First-principles data

vdW-DF2 gives Co1 Ga1 Ir1 Zn1 (F-43m) a DOS near E<sub>F</sub> (about ±0.2 eV) of 0.379 states/eV per atom and a Fermi velocity averaged over the Fermi surface of 5.863 10⁵ m/s. HSE06 gives Si5CGe4 (I-4m2) a lowest q = 0 optical phonon frequency ν<sub>opt</sub> (minus sign if imaginary) of 83.70 cm^-1.